First-principles data

Task: estimate the r2SCAN+rVV10 result for the reaction C6H6N* + H* → aniline at a full inhibitor layer of aniline (bound by aniline + OH* → C6H6N* + H2O; 4.9 per nm²) on hydroxylated (0001) surface of wurtzite ZnO with 5.6 bridging OH groups per nm² (A = 1.44 nm² per cell) (remark: this method missed its lab check on layers' densities and losses; the polar slab has an unscreened field).
Answer: largest barrier from a minimum on the path itself 1.97 eV and reaction energy for desorption of the gaseous product 0.91 eV

Task: estimate the HSE06-D3(BJ)//r2SCAN+rVV10 result for the reaction Ru(cymene)(chd·H)* + H2 → Ru(chd·H)(H2)* + cymene (with the co-reactant's H-H bond parted) on AlN(0001), with NH2 on three in four of the top Al atoms and NH3 on the rest, carrying the product of N-H* + Ru(cymene)(chd) → N-Ru(cymene)(chd·H)* (1.00 nm² cell) (remark: not checked against measurements; a lower path may exist; a structure isn't fully relaxed; crowded by its periodic images; the ligand could probably leave far faster unaided; the polar slab has an unscreened field; the precursor's own reaction is doubtful; the reference surface relaxed to a lower form).
Answer: largest barrier from a minimum on the path itself 0.15 eV